We ran DD-RSH-CAM on interstitial Cl in ceria (CeO2) in Fm-3m and found that its distance from the Cl atom to its nearest neighbour, O (charge +5) is 1.63 Å, its distance from the Cl atom to its nearest neighbour, O (charge +3) is 1.56 Å, its distance from the Cl atom to its nearest neighbour, O (charge +1) is 1.65 Å and its distance from the Cl atom to its nearest neighbour, O (charge -1) is 2.56 Å.